Computed values

[LAK on r2SCAN geometries] low-density a-InGaZnO4 (ρ = 5.24 g/cm³), O atom (bonded to 3 In and 1 Zn; 3.42 Å from the defect) at an O vacancy holding one H (charge -1; as H on metal; the missing O was bonded to 1 In, 1 Ga and 1 Zn; nearest metals Ga at 1.7 Å, Zn at 1.9 Å, Zn at 2.9 Å, In at 3.2 Å and In at 3.6 Å) (remark: such values missed their lab check; a learned potential made the glass; it may ionize in a larger cell; metals trap two of the electrons, and in HSE06 such forms are almost never as stable as charge +1): ¹⁷O quadrupole coupling constant (C_Q) = 3.57 MHz
[r²SCAN] amorphous In-Ga-Zn-O (In:Ga:Zn = 1:3:6), O atom (bonded to 1 In and 3 Zn; 3.16 Å from the defect) at an O vacancy (charge 0; the missing O was bonded to 1 In and 2 Zn; nearest metals Zn at 1.6 Å, Zn at 1.7 Å, In at 1.9 Å, Zn at 3.0 Å and Zn at 3.0 Å) (remark: such values missed their lab check; a learned potential made the glass): ¹⁷O quadrupole coupling constant (C_Q) = 1.46 MHz, electric-field-gradient (EFG) asymmetry η = 0.80
[r²SCAN] amorphous In-Ga-Zn-O (In:Ga:Zn = 1:3:2), O atom (bonded to 3 Ga and 1 Zn; to 2 Ga and 1 Zn without the defect; 3.76 Å from the defect) at interstitial H (charge -1; as a hydroxyl; nearest metals Ga at 2.4 Å, Zn at 2.6 Å, In at 3.0 Å, Ga at 3.1 Å and Zn at 3.3 Å) (remark: such values missed their lab check; a learned potential made the glass; metals trap two of the electrons, and in HSE06 such forms are almost never as stable as charge +1; includes a lasting rearrangement of the glass): ¹⁷O quadrupole coupling constant (C_Q) = 3.05 MHz, electric-field-gradient (EFG) asymmetry η = 0.85
[r²SCAN] amorphous In-Ga-Zn-O (In:Ga:Zn = 1:2:1), O atom (bonded to 2 Ga and 1 Zn; 2.89 Å from the defect) at interstitial H (charge +1; as a hydroxyl; nearest metals Ga at 2.4 Å, Ga at 2.4 Å, Zn at 2.4 Å, Ga at 2.7 Å and Zn at 2.8 Å) (remark: such values missed their lab check; a learned potential made the glass): ¹⁷O quadrupole coupling constant (C_Q) = 4.30 MHz, electric-field-gradient (EFG) asymmetry η = 0.56
[HSE06 on r2SCAN geometries] amorphous In-Ga oxide (In:Ga = 3:1), O atom (bonded to 2 In and 1 Ga at 1.82 to 2.18 Å), defect-free, quenched sample 1 (remark: such values missed their lab check; a learned potential made the glass): ¹⁷O quadrupole coupling constant (C_Q) = 4.65 MHz
[r²SCAN] amorphous In-Ga-Zn-O (In:Ga:Zn = 1:1:4), O atom (bonded to 1 In, 1 Ga and 2 Zn; 2.90 Å from the defect) at interstitial H (charge +1; as a hydroxyl; nearest metals Zn at 2.3 Å, Ga at 2.5 Å, Zn at 2.5 Å, In at 2.6 Å and Zn at 2.9 Å) (remark: such values missed their lab check; a learned potential made the glass; includes a lasting rearrangement of the glass): ¹⁷O quadrupole coupling constant (C_Q) = -3.23 MHz, electric-field-gradient (EFG) asymmetry η = 0.17
[LAK on r2SCAN geometries] amorphous Ga2O3, O atom (neighbours Ga at 1.81 Å (which has 4 O), Ga at 1.92 Å (4 O), Ga at 1.94 Å (5 O); H at 2.26 Å; 2.26 Å from the defect) at an O vacancy holding one H (charge -1; as H on metal; the missing O was bonded to 3 Ga; nearest metals Ga at 1.3 Å, Ga at 1.8 Å, Ga at 2.5 Å, Ga at 3.0 Å and Ga at 3.1 Å) (remark: such values missed their lab check; a learned potential made the glass; metals trap two of the electrons, and in HSE06 such forms are almost never as stable as charge +1; the sign means little, as η is near 1): ¹⁷O quadrupole coupling constant (C_Q) = -4.77 MHz, electric-field-gradient (EFG) asymmetry η = 0.91
[r²SCAN] amorphous In-Ga-Zn-O (In:Ga:Zn = 2:1:3), O atom (bonded to 1 In, 1 Ga and 2 Zn; 3.56 Å from the defect) at interstitial H (charge +1; as a hydroxyl; nearest metals Zn at 2.5 Å, In at 2.7 Å, In at 2.7 Å, In at 2.7 Å and Zn at 2.9 Å) (remark: such values missed their lab check; a learned potential made the glass; includes a lasting rearrangement of the glass): ¹⁷O quadrupole coupling constant (C_Q) = -3.02 MHz, electric-field-gradient (EFG) asymmetry η = 0.78